[optB88-vdW//rev-vdW-DF2] reaction TiCpCl3(g) + 3 SiH3Cl(g) → TiSi2(s) + CpH(g) + SiCl2(g) + 2 H2(g) + 4 HCl(g) (remark: this method missed its lab check, putting depositions too far uphill): electronic energy change of the reaction, ΔE = 5.49 eV, reaction free energy ΔG(T = 200 °C, p_i = 1 bar for each gas) = 3.00 eV, reaction free energy ΔG(T = 300 °C, p_i = 1 bar for each gas) = 2.52 eV, reaction free energy ΔG(T = 400 °C, p_i = 1 bar for each gas) = 2.03 eV
[ωB97M-V/SMD//B3LYP-D4] the aqueous cleavage of the Si-Si bond of SiF3-SiH2F (a cluster model of silicon) by F⁻, 3 further explicit waters, etchant at 1 mol/L, associative path (remark: this method missed its lab check; the change with temperature is unreliable; rough, as its top isn't a saddle): effective activation Gibbs energy at 80 °C (maximum rise above the lowest preceding minimum, reactants included) = 78.4 kJ/mol, base-10 logarithm of the per-bond Eyring rate in s⁻¹ at 80 °C and an etchant concentration of 1 mol L⁻¹ = 1.3
[r2SCAN] amorphous 2:1:1 indium-gallium-zinc oxide, Ga atom (bonded to 5 O; 3.46 Å from the defect) at an O vacancy (charge +2; the missing O was bonded to 2 In and 1 Ga; nearest metals In at 2.0 Å, In at 2.3 Å, Ga at 2.5 Å, In at 3.1 Å and In at 3.4 Å) (remark: not checked against measurements; a learned potential made the glass; includes a lasting rearrangement of the glass; without the cell's charged background, about 0.2 eV higher per unit of positive charge; with the core hole its sign may differ): initial-state Ga 1s core-level binding energy shift relative to the Ga average in the defect-free film = 0.32 eV, initial-state Ga 1s core-level binding energy shift relative to the same atom in the defect-free structure = 0.01 eV
[harmonic transition-state theory on r2SCAN+rVV10//rev-vdW-DF2] the reaction SiCl2OC(CH3)(CHC(CH3)(O))* → SiClOC(CH3)(CHC(CH3)(O))* + Cl* on Co/Si-terminated CoSi2(110) (remark: the same calculation in rev-vdW-DF2 missed its lab check on barriers): log10 of the forward rate constant in s⁻¹ at 200 °C = 9.6, log10 of the forward rate constant in s⁻¹ at 300 °C = 10.2, log10 of the forward rate constant in s⁻¹ at 400 °C = 10.6, log10 k_b (s⁻¹ per site, unit coverages) at 300 °C = 9.9
[r2SCAN+rVV10] substoichiometric polar Pca2_1 HfO2 with uncompensated oxygen vacancies occupying 3.12% of the O sublattice, (111) film at 0% biaxial strain, Hf32O62 cell, uniform polarization reversal with oxygen crossing the cation planes, through Pbcm: anion switching displacement relative to the cations (mean) = 0.692 Å, Z* of an anion averaged over its travel = -2.05 e
[r2SCAN+rVV10//rev-vdW-DF2] Si2Cl6* dissociation to 2 SiCl3* on NiSi(111) (mixed Ni/Si termination) with a CO coverage of 6.9 nm⁻², 1.16 nm² cell (remark: the same calculation in rev-vdW-DF2 missed its lab check on clean surfaces' barriers; the surface itself rearranges; only an estimate, as no saddle converged): transition-state energy relative to the adsorbed reactant = 2.55 eV, transition-state energy relative to the gas-phase reactant = 1.91 eV
[r2SCAN+rVV10] antiparallel bilayer of CdI2-type ZnBr2 on ZrSe2 with AbC AcB stacking, sites lettered from the bottom, anions in capitals, strained to a common lattice (remark: not checked against measurements; rough, as the fitted sliding curve is poor): interlayer shear mode frequency in the rigid-layer approximation = 15.0 cm^-1
[PBEsol (partly with r2SCAN force constants) + T-matrix] wurtzite AlN (space group P63mc), Bi on Al's site, charge +2 (remark: not checked against measurements; the defect's scattering is probably a little low; a charged defect's resonance can depend on the cell's size; from a small supercell, whose images affect the defect strongly): lowest resonance frequency in phonon scattering from the phase shifts, including broad resonances = 2.9 THz
[PW6B95-D3(BJ)//ωB97X-D3(BJ)] gas-phase SiH3Br···AlH3 adduct formed prior to ligand exchange to SiH4 and AlH2Br, singlet (remark: not checked against measurements): enthalpy minus the summed enthalpies of the isolated reactants, all at 298 K = -36.6 kJ/mol
[RPBE//rev-vdW-DF2] SiH2I2 adsorbed on Si-terminated PtSi(011) (axes b < a < c) precovered with 10.1 F per nm², 1.58 nm² cell (remark: the same calculation in rev-vdW-DF2 missed its lab check on clean surfaces; the surface itself rearranges; the layer rearranges into a lower form than its reference; an adsorbed state may be short-lived; it may split as it lands; the layer has a lower arrangement that the search missed; may include a further rebuilding of the surface; it binds differently on the clean surface): adsorption energy relative to that on the clean surface (positive = destabilized) = -0.04 eV
[r2SCAN+rVV10] α-cristobalite SiO2(101) with 4.9 single silanols per nm², band of the C-C stretch of CH bonded to two C and Ru (the lower in wavenumber of 2 such; one mode per cell) at the reacting site before the step O-Ru(C5H5)* + H2O → O-Ru(OH)* + CpH (earlier: RuCp2 binds at O-H and loses Cp as CpH), 1.6 nm² cell: average length of the bonds undergoing the stretching vibration = 1.435 Å, longitudinal Cartesian force constant between the bonded atoms = 27.6 eV/Å², portion of the band attributable to the stated motion = 77 %
[r2SCAN] cubic CHf (space group Fm-3m), Zn-on-C substitution: Bader charge on Zn = -0.79 e, Zn magnetic moment = 0 Bohr magnetons, defect relaxation volume = 11.1 Å³, shortest zinc-hafnium distance = 2.52 Å, shortest zinc-carbon distance = 3.28 Å
[HSE06-D3(BJ) on r2SCAN+rVV10 geometries] one N atom on free-standing monolayer h-BN with a divacancy, at the transition state for passing through (remark: bonds of the sheet break open; the top is no saddle, but the path's highest minimum; changing places with one of the sheet's atoms may be far easier): magnetic moment from the integrated net spin density = 1 Bohr magnetons, size of the largest atomic magnetic moment antiparallel to the main moment, integrated over its PAW sphere = 0.57 Bohr magnetons, m_max in the PAW sphere = 0.62 Bohr magnetons, calculated E_g at Γ (70-atom periodic sheet) = 2.15 eV
[HSE06 on r2SCAN geometries] amorphous ternary oxide containing indium and zinc in a mole ratio of 5 to 1, H atom (neighbours In at 2.07 Å (which has 5 O), In at 2.15 Å (5 O), In at 2.25 Å (4 O); nearest O at 2.60 and 2.69 Å) at an O vacancy with one H 2.5 Å away (charge 0; as H on metal; the missing O was bonded to 3 In and 1 Zn; the metals nearest to the vacant site are In at 2.0 Å, In at 2.4 Å, In at 2.5 Å, In at 2.5 Å and Zn at 3.7 Å) (remark: not checked against measurements; a learned potential made the glass; it may ionize in a larger cell; this form is never the stable one in HSE06): ¹H isotropic hyperfine parameter a = 66.8 MHz, weakest principal hyperfine coupling to the hydrogen-1 nucleus = 64.2 MHz, A_mid(¹H) (hyperfine principal value of intermediate magnitude) = 65.0 MHz, principal ¹H hyperfine coupling constant of greatest magnitude = 71.3 MHz
[HSE06] HfSiO4 (space group I41/amd), Ti on Hf's site next to a vacancy of Si, charge -1, spin 1/2, about C2v symmetry, nucleus: Si with 4 O at 1.62 to 1.64 Å, 3.36 Å from the atom with the most spin, mean of 2 alike (remark: the isotropic part lacks core polarization): smallest-magnitude principal value of the ²⁹Si hyperfine tensor = 0.51 MHz, median-magnitude eigenvalue of A(²⁹Si) = -0.58 MHz, largest-magnitude principal value of the ²⁹Si hyperfine tensor = 0.62 MHz
[rev-vdW-DF2//r2SCAN+rVV10] bare Al(111), reaction AlMe3 → AlMe2* + Me* (dissociative adsorption), 1.10 nm² cell (remark: r2SCAN+rVV10 missed its lab check on barriers): transition-state energy relative to the adsorbed state = 0.18 eV, TS energy vs. separated reactants = -0.47 eV, barrier for the reverse reaction = 0.06 eV, overall reaction barrier, maximum energy rise from any state to a subsequent state = 0.18 eV
[LDA + Kubo-Greenwood on PBEsol geometries] Ta (space group Im-3m), randomly placed Sb atoms on Ta sites, 3.0 per 100 lattice sites, atoms at rest, averaged over directions: residual resistivity ρ_0 = 20.0 uOhm cm, concentration-normalised residual resistivity of the defects = 6.7 μΩ cm per % of sites
[r2SCAN with half a core hole] amorphous ternary oxide containing gallium and zinc in a mole ratio of 1 to 5, O atom (neighbours Ga at 1.81 Å (which has 4 O), Zn at 1.96 Å (4 O), Zn at 2.08 Å (5 O)), defect-free, quenched sample 6, rearranged to a lower form, 1 eV broadening, energy scale calibrated to ZnO's measured peak (remark: such values missed their lab check; a learned potential made the glass): O K-edge absorption onset at a cross section of 0.25 Mb = 531.94 eV, E_centroid (O K-edge XAS, 528–548 eV) = 538.64 eV, O K-edge NEXAFS peak position (1st of 2) = 536.3 eV, O K-edge absorption peak energy (2nd of 2 peaks) = 540.6 eV
[r2SCAN] oxygen interstitial defect in a-In-Ga-O, In/Ga = 1/1, at a site where it rests at charge 0 as a peroxide ion, with O bonded to In at 2.17 Å, In at 2.19 Å, and O bonded to Ga at 1.96 Å, Ga at 2.20 Å, In at 2.29 Å, Fermi level at the conduction band minimum, against ½O2 (remark: a learned potential made the glass; not checked against measurements, and a related check on crystals missed; one site in one model; includes a lasting rearrangement of the glass): charged-state formation energy (q = -2) = -0.94 eV
[DD-r2SCAN] o-HfO2 (space group Pca21), C-on-O substitution, on the O site with 3 Hf neighbours at a mean 2.10 Å, net spin 0 μB at charge 0 and 1 μB at charge -1, in a metastable form at charge -1 (remark: a lower electronic state was found; one vibration describes it poorly; such values missed their lab check): Huang–Rhys factor on the q = 0 potential energy surface, starting from the q = -1 structure = 25, effective vibrational energy ħΩ of the charge 0 state along the 0/-1 configuration coordinate = 46 meV, Huang–Rhys factor on the q = -1 potential energy surface, starting from the q = 0 structure = 93, effective vibrational energy ħΩ of the charge -1 state along the 0/-1 configuration coordinate = 35 meV, PL band width W(0 K) for hole capture by the -1 state = 0.39 eV
[r2SCAN on HSE06 geometries] monoclinic O2Zr (space group P21/c), Al–H complex (Al_Zr–H_i), charge -1, spin 1/2, about C1 symmetry, nucleus: Zr with 7 O at 2.03 to 2.31 Å, 3.92 Å from the atom with the most spin (remark: hardly checked against measurements for such a metal; this charge is never the stable one; the orbital term is left out, and may be large; the isotropic part lacks core polarization; in a test radical the isotropic part was over 25% off the all-electron value): anisotropic component (A∥ − A_iso)/2 of the ⁹¹Zr hyperfine tensor = 1.05 MHz
[HSE06 on r2SCAN geometries] amorphous Ga-Zn oxide (Ga:Zn = 1:2), Zn atom (bonded to 3 O; to 4 O without the defect; 2.74 Å from the defect) at an O vacancy (charge +2; the missing O was bonded to 1 Ga and 3 Zn; nearest metals Zn at 2.5 Å, Zn at 2.7 Å, Zn at 2.8 Å, Zn at 2.9 Å and Ga at 3.0 Å) (remark: such values missed their lab check; a learned potential made the glass; includes a lasting rearrangement of the glass; the sign means little, as η is near 1): ⁶⁷Zn NQCC (C_Q) = -51.7 MHz
[r2SCAN+rVV10] polar orthorhombic (Pca21) ZrO2 with Y on 6.25% of the cation sites and Nb on 6.25% of the cation sites, (001) film at +2% biaxial strain, one quasi-random Zr28Y2Nb2O64 cell, uniform polarization reversal with oxygen crossing the cation planes, through Pbcm: anion switching displacement relative to the cations (mean) = 0.749 Å, Z* of an anion averaged over its travel = -2.07 e
[HSE06] near-interface oxygen interstitial in a-Al2O3/bixbyite-In2O3(001), 0.4 Å into the amorphous Al2O3 from interface 2, bonded to 2 Al + 1 In at charge +2, bonded to 4 Al at charge -2 (remark: one site in one model; the defect moves or rebonds away from this site; its depth differs with its charge; a lower state of another sort isn't counted; this method missed its lab check): disproportionation energy U_eff for 2 D^q → D^(q+1) + D^(q−1), q = +1 = 0.58 eV